First-principles data

## tetragonal Fe7 Si1 in I4/mmm, no. 139
r²SCAN results
calculated band gap: 0.00 eV

## monoclinic S4 Sn1 Sr2 in P21/c, no. 14
HSE06 results
calculated band gap: 2.92 eV

## AlS in Imm2
r²SCAN results
calculated band gap: 1.74 eV

## triclinic C16H12N2O6Zn in P-1, no. 2
r2SCAN+rVV10 results
calculated band gap: 2.92 eV

## monoclinic Ag1 Cl4 Na1 in P21/c, no. 14
HSE06 results
calculated band gap: 1.89 eV

## C38H36 in P-1
HSE06 results
calculated band gap: 1.70 eV

## BiScIrO6 in P-31c
r²SCAN results
calculated band gap: 0.06 eV

## orthorhombic Ca2 Pt8 Si1 in Amm2, no. 38
r²SCAN results
calculated band gap: 0.00 eV